Calculated properties

Within CHGNet 0.3.0 (machine-learned potential), SiIn (Fm-3m) (remark: without LO-TO splitting) is found to have a highest-frequency Γ mode without LO–TO splitting of 126 1/cm.

Re3Co3Pt2 (P-6m2) was studied in DFT-LDA, where its net magnetic moment μ equals 0.26 μ_B/atom.

ZrRe2O8 (P-3m1) was studied in PBE+D3(BJ), where its mass per unit volume equals 5.342 g/cm³, its lattice parameter a equals 5.904 Å and its unit-cell parameter c equals 6.092 Å.

Within MACE-MPA-0 (machine-learned potential), W2PtNi (C2/m) is found to have a lowest zone-centre optic mode frequency (negative when imaginary) of 60.42 1/cm.